Calculated properties

- Pd5Se4 in P2, (111) surface: BEEF-vdW, on RPBE's structures adsorption energy of C by BEEF-vdW 2.72 eV, adsorption energy of CH3 by BEEF-vdW 0.47 eV, adsorption energy of C less that of CH3 by BEEF-vdW 2.24 eV
- cubic HgSn₆As₂ in Fd-3m, no. 227: r²SCAN density 5.77 g/cm³, energy above competing phases 62 meV/atom, cohesive energy 2.84 eV/atom
- orthorhombic Cu₂SiTe₃ in Imm2, no. 44: HSE net moment 0.00 μB/atom
- monoclinic AgCd₃Pd(PO₄)₃ in C2/c, no. 15: r²SCAN+rVV10 density 5.52 g/cm³, energy above competing phases 33 meV/atom, cohesive energy 4.66 eV/atom
- hexagonal Ti₃Nb₂Au₃C₄ in P6₃/mmc, no. 194: GGA-PBEsol energy of formation -0.61 eV/atom
- rhombohedral CsSnF₃ in R3m, no. 160: TASK calculated band gap 5.06 eV
- tetragonal Hg₂CdZnS₄ in P-4, no. 81: r²SCAN density 6.10 g/cm³, energy above competing phases 25 meV/atom, cohesive energy 2.45 eV/atom
- alacranite (As₈S₉) in P2/c, no. 13: r²SCAN+rVV10 net moment 0.00 μB/atom
- trigonal Hf₂GeSeS₄ in P3m1, no. 156: HSE net moment 0.00 μB/atom
- tetragonal Li₃Cd₂₈VSe₃₂ in P-42m, no. 111: r²SCAN density 5.27 g/cm³, energy above competing phases 35 meV/atom, cohesive energy 2.65 eV/atom
- CsLi2Pt6In9 in P4/nmm: r²SCAN volume 22.6 Å³/atom
- YMg5Zn14O(OH)20F19 in P1: derived from HSE06, and from the study of self-trapping (r²SCAN, with the carrier's self-interaction removed), with any spin-orbit correction calculated band gap, with any spin-orbit shift, less the depth of the self-trapped hole's level 2.23 eV
- rhombohedral Hf₁₂C₈Sb₉ in R-3m, no. 166: r²SCAN volume 19.5 Å³/atom
- monoclinic GeTa₂O₆ in Cc, no. 9: r²SCAN shear modulus 72 GPa, Young's modulus 182 GPa
- W5Si3 in P4/nmm: DFT-LDA bulk modulus 282 GPa
- trigonal CaAl₂C₂ in P-3m1, no. 164: HSE calculated least direct gap 2.78 eV